Computed values

formula & symmetry & case & functional & remark & result \\
\hline
tetragonal terbium cobalt carbide (TbCoC) & P4$_2$/mmc, no. 131 & - & PBEsol & - & density of states within about 0.4 eV of the Fermi level 2.746 states/eV per atom; spin polarisation near the Fermi level -84.09 %; largest spin moment on one atom 5.958 μB \\
tetragonal lanthanum nickel silver silicide (La$_2$Ni$_3$AgSi$_4$) & P-4m2, no. 115 & neutral $\mathrm{V_{Ni}}$ defect (4-fold site), 30-atom host supercell, chemical potentials taken from the elemental phases & PBEsol & - & formation energy 1.40 eV \\
CaGa2Al & Pnma & (001) surface, 16.7 Å film & BEEF-vdW & doubtful: it includes the strain energy of another functional's geometry & surface energy 0.86 J/m² \\
tetragonal FeRh$_6$Pt intermetallic & P4/mmm, no. 123 & $\mathrm{Au_{Fe}}$ defect, on 1 of 4 sublattice sites & MACE-MPA-0 (machine-learned potential) & - & substitution energy 0.82 eV \\
tetragonal WPt$_2$Cu intermetallic & P4/mmm, no. 123 & (110) surface, film thickness 7.8 Å & SOGGA & - & density of states within about 0.2 eV of the Fermi level 0.698 states/eV per atom \\
Sc3AgIn2 & P-3m1 & (10-10) surface, 8.5 Å film & PBEsol & - & density of states within about 0.2 eV of the Fermi level 1.098 states/eV per atom \\
PtNi3Al4 & I4/mmm & Cd substituting for Al, 1 in 16 & vdW-DF2 & doubtful: it includes the strain energy of another functional's geometry & substitution energy 1.89 eV \\
rhombohedral gold chromium telluride (AuCrTe$_2$) & R-3m, no. 166 & (11-20) surface, film thickness 5.9 Å & AM05 & - & density of states within about 0.2 eV of the Fermi level 0.345 states/eV per atom; spin polarisation near the Fermi level 82.15 %; largest spin moment on one atom 3.505 μB \\
cubic MnRhCoZn intermetallic & F-43m, no. 216 & neutral $\mathrm{Co_{Mn}}$ defect, 32-atom host supercell, chemical potentials taken from the elemental phases & r²SCAN & - & formation energy -0.08 eV \\
WMoSSe$_3$ & - & neutral $\mathrm{V_{Se}}$ defect (site 2 of 3) in a sheet, 36-atom host supercell, chemical potentials taken from the elemental phases & optB88-vdW & doubtful: it includes the strain energy of another functional's geometry & formation energy 2.22 eV \\
rhombohedral CaB$_2$GeO$_6$ & R-3, no. 148 & $\mathrm{Cr_{Ge}}$ defect, on 1 of 4 sublattice sites & r²SCAN & - & net spin moment of the cell 2 μB; largest spin moment on one atom 1.814 μB \\
B2 CoGa & - & $\mathrm{As_{Co}}$ defect, on 1 of 16 sublattice sites & r²SCAN & doubtful: the cells may be in different spin or electronic states, so their differences needn't come from the stated change & substitution energy 2.14 eV \\